Calculated properties

Task: estimate the LC-ωPBE-D3(BJ)/SMD//B3LYP-D4 result for the aqueous oxidation of the Si-B bond of SiH2(OH)-BH3⁻ (a cluster model of boron-doped silicon) by peracetic acid with HF (concerted oxidation pathway, 3 extra explicit waters, 1 mol L⁻¹ pre-associated etchant) (remark: this method missed its lab check; the change with temperature is unreliable; another of the molecules may react from a side branch more easily).
Answer: log10 of the Eyring rate per bond in s⁻¹ (80 °C, 1 mol/L of preassociated etchant) -6.4

Q: What does PBE0-D3(BJ)/SMD//B3LYP-D4 give for the aqueous cleavage of the Si-C bond of Si(OH)2F-CH2SiH3 (a cluster model of SiC or SiCO) by F⁻ with NH4⁺ (with 3 extra water molecules treated explicitly, 1 mol L⁻¹ preassembled etchant, via an associative pathway) (remark: this method missed its lab check; the change with temperature is unreliable)?
A: The log10 of the Eyring rate per bond in s⁻¹ (80 °C, 1 mol/L of preassociated etchant) is -10.1.

Task: estimate the LC-ωPBE-D3(BJ)/SMD//B3LYP-D4 result for the reaction of the F⁻ anion with GaF2(H2O)–NHGa(OH)2(H2O) (model compound for GaN) that cleaves the Ga–N linkage in water (3 extra explicit H2O, [etchant] = 1 M, incoming ligand coordinates to the metal first) (remark: this method missed its lab check; the change with temperature is unreliable; the metal has fewer neighbors than in many solids, so may react far more easily than its film; the metal may hold too few waters; ωB97M-V's barriers on metals are below measured ones; forms with a further bridge, which can be much lower, were left out).
Answer: log10 of the Eyring rate per bond in s⁻¹ (80 °C, 1 mol/L of etchant) 2.7

Task: estimate the PBE0-D3(BJ)/SMD//B3LYP-D4 result for the aqueous-phase hydrolysis of the Sn-O linkage by water in the Sn(OH)3-OSn(OH)3 cluster representing SnO2 (pure-water hydrolysis, 6 explicit water molecules added) (remark: this method missed its lab check; the change with temperature is unreliable; a structure keeps a stray imaginary mode; the metal has fewer neighbors than in many solids, so may react far more easily than its film; the metal may hold too few waters; ωB97M-V's barriers on metals are below measured ones; forms with a further bridge, which can be much lower, were left out).
Answer: log10 of the Eyring rate per bond in s⁻¹ (80 °C, in pure water) 5.1 and log10 of the Eyring rate per bond in s⁻¹ (160 °C, in pure water) 6.4

Task: estimate the PBE0-D3(BJ)/SMD//B3LYP-D4 result for the aqueous-phase reaction in which the HO2⁻ anion oxidizes the Si-H bond of a SiH(SiH3)F-H cluster used to model silicon (3 additional explicit water molecules, 1 M etchant, stepwise oxidation) (remark: this method missed its lab check; the change with temperature is unreliable).
Answer: log10 of the Eyring rate per bond in s⁻¹ (80 °C, 1 mol/L of etchant) 5.5

Task: estimate the DLPNO-CCSD(T)/CBS//B3LYP-D4 plus ωB97M-V/SMD solvation result for the wet-etch reaction in which HF in water breaks the Si-Si bond of silicon modeled as a SiH2(SiH3)-SiH3 cluster (4 additional explicit water molecules, 1 M etchant, direct pathway without adduct formation) (remark: this method missed its lab check; the change with temperature is unreliable).
Answer: log10 of the Eyring rate per bond in s⁻¹ (80 °C, 1 mol/L of etchant) -6.5

Task: estimate the PBE0-D3(BJ)/SMD//B3LYP-D4 result for OH⁻ attack on a WO2(OH)-OWO2OH cluster representing WO3 with W–O bond rupture in aqueous medium (6 additional explicit water molecules, 1 M etchant, hydrolysis) (remark: this method missed its lab check; the change with temperature is unreliable; the metal has fewer neighbors than in many solids, so may react far more easily than its film; the metal may hold too few waters; ωB97M-V's barriers on metals are below measured ones; forms with a further bridge, which can be much lower, were left out).
Answer: log10 of the Eyring rate per bond in s⁻¹ (80 °C, 1 mol/L of etchant) 6.2

Task: estimate the r2SCAN-D4/SMD//B3LYP-D4 result for the aqueous cleavage of the Si-O bond of SiF-O at a corner of the cube Si8O12, whose other corners bear H (a cluster model of SiO2) by H3PO4 (3 further explicit waters, etchant at 1 mol/L, associative path) (remark: this method missed its lab check; the change with temperature is unreliable).
Answer: log10 of the Eyring rate per bond in s⁻¹ (80 °C, 1 mol/L of etchant) 2.1 and log10 of the Eyring rate per bond in s⁻¹ (160 °C, 1 mol/L of etchant) 2.0

Q: What does LC-ωPBE-D3(BJ)/SMD//B3LYP-D4 give for the Si–B scission in SiF3–BH3⁻ by HF2⁻ in aqueous solution (cluster model for boron-doped Si) (explicit solvation by 3 further H2O, 1 mol dm⁻³ etchant, by an associative mechanism) (remark: this method missed its lab check; the change with temperature is unreliable; continuum solvation is poor at so high a charge)?
A: The log10 of the Eyring rate per bond in s⁻¹ (80 °C, 1 mol/L of etchant) is -4.8.

Task: estimate the r2SCAN-D4/SMD//B3LYP-D4 result for the aqueous cleavage of the Si-O bond of SiF-O at a corner of the prism Si6O9, on the edge between its two triangles, whose other corners bear H (a cluster model of SiO2) by HF (explicit solvation by 3 further H2O, 1 mol dm⁻³ etchant, by an associative mechanism) (remark: this method missed its lab check; the change with temperature is unreliable).
Answer: log10 of the Eyring rate per bond in s⁻¹ (80 °C, 1 mol/L of etchant) 4.6

Task: estimate the r2SCAN-D4/SMD//B3LYP-D4 result for the Si(OSiH3)(SiH3)2-SiH3 + HF2⁻ reaction in water (Si-Si cleavage, cluster model of Si under native SiO_x) (explicit solvation by 3 further H2O, 1 mol dm⁻³ etchant, by an associative mechanism) (remark: this method missed its lab check; the change with temperature is unreliable).
Answer: log10 of the Eyring rate per bond in s⁻¹ (80 °C, 1 mol/L of etchant) -0.4

Q: What does DLPNO-CCSD(T)/CBS//B3LYP-D4 plus ωB97M-V/SMD solvation give for Ge-H bond cleavage in GeH(SiH3)(OH)-H (SiGe cluster model) by aqueous OH⁻ (explicit solvation by 3 further H2O, 1 mol dm⁻³ etchant, by an associative mechanism) (remark: this method missed its lab check; the change with temperature is unreliable; rough, as its top isn't a saddle; ωB97M-V's barriers for Ge and SiGe are far above those from measured etch rates)?
A: The log10 of the Eyring rate per bond in s⁻¹ (80 °C, 1 mol/L of etchant) is -4.7.

Q: What does LC-ωPBE-D3(BJ)/SMD//B3LYP-D4 give for the aqueous-phase hydrolysis of the Hf-O linkage by water in the Hf(OH)3-OHf(OH)3 cluster representing HfO2 (pure-water hydrolysis, 2 explicit water molecules added) (remark: this method missed its lab check; the change with temperature is unreliable; the metal has fewer neighbors than in many solids, so may react far more easily than its film; the metal may hold too few waters; ωB97M-V's barriers on metals are below measured ones; forms with a further bridge, which can be much lower, were left out)?
A: The log10 of the Eyring rate per bond in s⁻¹ (80 °C, in pure water) is 5.1 and the log10 of the Eyring rate per bond in s⁻¹ (160 °C, in pure water) is 6.5.

Task: estimate the r2SCAN-D4/SMD//B3LYP-D4 result for the aqueous cleavage of the Si-N bond of the silicon oxynitride cluster model Si(OSiH3)3-NHSiH3 by two HF (with 3 extra water molecules treated explicitly, 1 mol L⁻¹ preassembled etchant, via an associative pathway) (remark: this method missed its lab check; the change with temperature is unreliable; ωB97M-V's Si-N barriers are far below those from measured etch rates).
Answer: log10 of the Eyring rate per bond in s⁻¹ (80 °C, 1 mol/L of preassociated etchant) 4.1

Task: estimate the LC-ωPBE-D3(BJ)/SMD//B3LYP-D4 result for the aqueous oxidation of the Ge-H bond of GeH2(SiH3)-H (a cluster model of SiGe) by H2O2 with NH3 (3 further explicit waters, etchant at 1 mol/L, its parts already together, one-step oxidation) (remark: this method missed its lab check; the change with temperature is unreliable; B3LYP-D4 and ωB97M-V disagree, so the saddle may be misplaced; ωB97M-V's barriers for Ge and SiGe are far above those from measured etch rates).
Answer: log10 of the Eyring rate per bond in s⁻¹ (80 °C, 1 mol/L of preassociated etchant) -15.3

Task: estimate the r2SCAN-D4/SMD//B3LYP-D4 result for scission of the Hf–O linkage in Hf(OH)3–OY(OH)2(H2O) (cluster representing doped or mixed HfO2) by H2O2 in water, with no O–O cleavage of the etchant (3 extra explicit H2O, [etchant] = 1 M, incoming ligand coordinates to the metal first) (remark: this method missed its lab check; the change with temperature is unreliable; the metal has fewer neighbors than in many solids, so may react far more easily than its film; the metal may hold too few waters; ωB97M-V's barriers on metals are below measured ones; forms with a further bridge, which can be much lower, were left out).
Answer: log10 of the Eyring rate per bond in s⁻¹ (80 °C, 1 mol/L of etchant) 4.3

Q: What does LC-ωPBE-D3(BJ)/SMD//B3LYP-D4 give for the aqueous cleavage of the Zn-O bond of Zn(OH)(H2O)2-OZn(OH)(H2O)2 (a cluster model of an oxide of In, Ga, Zn or Sn, such as IGZO or ITO) by HO2⁻ (keeping its O-O bond) (3 extra explicit H2O, [etchant] = 1 M, incoming ligand coordinates to the metal first) (remark: this method missed its lab check; the change with temperature is unreliable; the metal has fewer neighbors than in many solids, so may react far more easily than its film; the metal may hold too few waters; ωB97M-V's barriers on metals are below measured ones; forms with a further bridge, which can be much lower, were left out)?
A: The log10 of the Eyring rate per bond in s⁻¹ (80 °C, 1 mol/L of etchant) is 8.4.

Q: What does PBE0-D3(BJ)/SMD//B3LYP-D4 give for the aqueous oxidation of the Ge-Si bond of GeH3-SiH3 (a cluster model of SiGe) by H2O2 with HF (3 further explicit waters, etchant at 1 mol/L, its parts already together, multistep oxidation) (remark: this method missed its lab check; the change with temperature is unreliable; ωB97M-V's barriers for Ge and SiGe are far above those from measured etch rates)?
A: The log10 of the Eyring rate per bond in s⁻¹ (80 °C, 1 mol/L of preassociated etchant) is -5.3.

Task: estimate the DLPNO-CCSD(T)/CBS//B3LYP-D4 plus ωB97M-V/SMD solvation result for HF2⁻ attack on a SiH2(OH)-SnH3 cluster representing SiGeSn with Si–Sn bond rupture in aqueous medium (explicit solvation by 3 further H2O, 1 mol dm⁻³ etchant, by an associative mechanism) (remark: this method missed its lab check; the change with temperature is unreliable; rough, as its top isn't a saddle).
Answer: log10 of the Eyring rate per bond in s⁻¹ (80 °C, 1 mol/L of etchant) 4.6

Q: What does r2SCAN-D4/SMD//B3LYP-D4 give for the aqueous acid hydrolysis with H3O⁺ of the Y–O bond of Y(OH)2(H2O)–OSi(OH)3 (cluster model of Y silicate) (3 additional explicit water molecules, 1 M etchant, hydrolysis) (remark: this method missed its lab check; the change with temperature is unreliable; the metal has fewer neighbors than in many solids, so may react far more easily than its film; the metal may hold too few waters; ωB97M-V's barriers on metals are below measured ones; forms with a further bridge, which can be much lower, were left out)?
A: The log10 of the Eyring rate per bond in s⁻¹ (80 °C, 1 mol/L of etchant) is 5.9 and the log10 of the Eyring rate per bond in s⁻¹ (160 °C, 1 mol/L of etchant) is 7.0.

Q: What does LC-ωPBE-D3(BJ)/SMD//B3LYP-D4 give for the aqueous-phase hydrolysis of the Si-O linkage by water in the SiH2(GeH3)-OH cluster representing SiGe (3 additional explicit water molecules, pure water, associative mechanism) (remark: this method missed its lab check; the change with temperature is unreliable)?
A: The log10 of the Eyring rate per bond in s⁻¹ (80 °C, in pure water) is -3.4 and the log10 of the Eyring rate per bond in s⁻¹ (160 °C, in pure water) is -1.9.

Q: What does ωB97M-V/C-PCM//B3LYP-D4 give for the reaction of the F⁻ anion with Al(OH)F(H2O)–NHAl(OH)2(H2O) (model compound for AlN) that cleaves the Al–N linkage in water (3 extra explicit H2O, [etchant] = 1 M, incoming ligand coordinates to the metal first) (remark: this method missed its lab check; the change with temperature is unreliable; the metal has fewer neighbors than in many solids, so may react far more easily than its film; the metal may hold too few waters; ωB97M-V's barriers on metals are below measured ones; forms with a further bridge, which can be much lower, were left out)?
A: The log10 of the Eyring rate per bond in s⁻¹ (80 °C, 1 mol/L of etchant) is 7.5.

Q: What does ωB97M-V/C-PCM//B3LYP-D4 give for the aqueous cleavage of the Si-Si bond of Si(OH)F-Si on an edge of a ten-atom cage cut from silicon and capped with H, as on a (100) face (a cluster model of silicon) by NH2O⁻ (3 further explicit waters, etchant at 1 mol/L, associative path) (remark: this method missed its lab check; the change with temperature is unreliable)?
A: The log10 of the Eyring rate per bond in s⁻¹ (80 °C, 1 mol/L of etchant) is 8.6.

Q: What does PBE0-D3(BJ)/SMD//B3LYP-D4 give for the aqueous AlCl2(H2O)-NH2 + H3PO4 reaction (Al–N cleavage, AlN cluster model) (3 extra explicit H2O, [etchant] = 1 M, incoming ligand coordinates to the metal first) (remark: this method missed its lab check; the change with temperature is unreliable; the metal has fewer neighbors than in many solids, so may react far more easily than its film; the metal may hold too few waters; ωB97M-V's barriers on metals are below measured ones)?
A: The log10 of the Eyring rate per bond in s⁻¹ (80 °C, 1 mol/L of etchant) is 3.5 and the log10 of the Eyring rate per bond in s⁻¹ (160 °C, 1 mol/L of etchant) is 5.2.